LDA predicts that Si<sub>7</sub>Sb (#160) (near pair) (remark: doubtful) has a pair interaction energy E<sub>int</sub> (negative values indicate attraction) of 0.276 eV.

PBE+D3 gives Si<sub>6</sub>ON<sub>7</sub> (#1) (two widely spaced dopants) (remark: doubtful: it includes the strain energy of another functional's geometry) a pair interaction energy E<sub>int</sub> (negative values indicate attraction) of -2.064 eV.

PBEsol predicts that As15Te (C2/m) (close pair) (remark: doubtful) has a pair interaction energy E<sub>int</sub> (negative values indicate attraction) of -0.069 eV.

PBE predicts that Al6InGeP6As2 (P1) (middle pair) has a pair interaction energy E<sub>int</sub> (negative values indicate attraction) of -0.013 eV.

PBEsol gives Zn<sub>2</sub>Mg<sub>6</sub>Te<sub>7</sub>I (#8) (two widely spaced dopants) (remark: doubtful) a pair interaction energy E<sub>int</sub> (negative values indicate attraction) of -0.619 eV.

SCAN gives BiSi<sub>15</sub> (#2) (near pair) (remark: doubtful: it includes the strain energy of another functional's geometry) a pair interaction energy E<sub>int</sub> (negative values indicate attraction) of 0.008 eV.

r²SCAN+D4+SOC gives In<sub>7</sub>Sb<sub>7</sub>S<sub>7</sub>P<sub>2</sub>Te<sub>12</sub> (#1) (near pair) (remark: doubtful: it includes the strain energy of another functional's geometry) a pair interaction energy E<sub>int</sub> (negative values indicate attraction) of 0.641 eV.

PBEsol gives Ag<sub>16</sub>Cd<sub>2</sub>Na<sub>9</sub> (#12) (middle one of the dopant pairs) (remark: doubtful) a pair interaction energy E<sub>int</sub> (negative values indicate attraction) of -0.016 eV.

LDA gives Ga<sub>6</sub>In<sub>2</sub>Te<sub>2</sub>SbSe<sub>5</sub> (#8) (two widely spaced dopants) (remark: doubtful: it includes the strain energy of another functional's geometry) a pair interaction energy E<sub>int</sub> (negative values indicate attraction) of 0.458 eV.

vdW-DF predicts that Ga<sub>7</sub>InSb<sub>8</sub> (#115) (two widely spaced dopants) (remark: doubtful: it includes the strain energy of another functional's geometry) has a pair interaction energy E<sub>int</sub> (negative values indicate attraction) of 0.005 eV.

PBE gives a sheet of BC15 (far pair) (remark: doubtful: it includes the strain energy of another functional's geometry) a pair interaction energy E<sub>int</sub> (negative values indicate attraction) of -0.124 eV.

LDA gives In6Te7Se (C2/m) (close pair) (remark: doubtful: it includes the strain energy of another functional's geometry) a pair interaction energy E<sub>int</sub> (negative values indicate attraction) of -0.017 eV.

SevenNet-l3i5 (machine-learned potential) gives AlGa<sub>5</sub>SiAs<sub>5</sub> (#146) (middle one of the dopant pairs) a pair interaction energy E<sub>int</sub> (negative values indicate attraction) of -0.130 eV.

PET-OMAD-S (machine-learned potential) predicts that PbGa<sub>9</sub>Pd<sub>2</sub> (#1) (near pair) has a pair interaction energy E<sub>int</sub> (negative values indicate attraction) of -1.293 eV.

SevenNet-l3i5+D3(BJ) (machine-learned potential) gives Al7SnSe6S2 (Cm) (far pair) a pair interaction energy E<sub>int</sub> (negative values indicate attraction) of 0.166 eV.

PBEsol predicts that Al<sub>7</sub>Ga<sub>7</sub>Sb<sub>2</sub>As<sub>12</sub> (#146) (two widely spaced dopants) has a pair interaction energy E<sub>int</sub> (negative values indicate attraction) of 0.072 eV.